First-principles data

1. Ga₂RaSiSe₆ (P1), neutral selenium self-interstitial (Seᵢ), 30-atom cell: r²SCAN calculated largest eigenvalue gap in the neighborhood of the Fermi level 2.245 eV, calculated ε(lowest unoccupied) − ε(highest occupied) 2.245 eV
2. CsHSe, (100) thin film, about 10 Å thick (on the ordered crystal's own axes), with Tl for the outermost Cs: TASK ionization potential (IP) 5.00 eV
3. Y3NO3 (R-3m): r²SCAN cell parameter a 6.791 Å, c-axis lattice parameter 16.54 Å
4. Se₂Te (C2): rev-vdW-DF2 median photon energy of the optical transitions 1.648 eV
5. Ca₂Pb (dicalcium plumbide) (Pnma), (100) surface, 7.4 Å film: r²SCAN calculated electronic band gap 0.49 eV [lab value: bulk Ca2Pb (PbCl2 type, Pnma): band gap = 0.46 eV]
6. MnKTe₂ (I4̄m2), (100) surface, 6.4 Å film: vdW-DF-C09 calculated electronic band gap 0.00 eV
7. Al₃FeMn₂ (P4/mmm), (110) surface, 6.0 Å film: r²SCAN net magnetization 1.44 μB/atom
8. NiTi₃Zr₃Sb₂ (P31m), neutral antisite antimony on the titanium sublattice (SbTi), 27-atom cell: HSE density of electronic states g(E) within roughly 0.4 eV on either side of the Fermi level 0.574 states/eV per atom